Computed values

| crystal | space group | theory | (ρλ)_max (worst transport axis) [×10⁻¹⁶ Ω m²] | charge-current spin polarization Pj [%] |
|---|---|---|---|---|
| Fe13Pt3 | Amm2 | r2SCAN meta-GGA | 14.0 | 85 |